Simulation summary

Formula, Symmetry, System, Theory, E_form [eV per atom]
orthorhombic TiNiPd2, #63, ISPIN = 1, r²SCAN, -0.54
cubic U2Hf6N7, #225, -, r²SCAN, -1.63
EuGaBO4, P63, -, r²SCAN, -2.60
Mn2SnVO6, P1, -, r2SCAN+U, -2.13